{"compound": "C6H18N2O10Te2V2", "space_group": "P2_1/c, no. 14", "method": "r2SCAN+U+rVV10", "energy above the convex hull [meV per atom]": 162, "volumetric mass density [g/cm³]": 2.83, "SOC-corrected formation energy [eV per atom]": -0.791}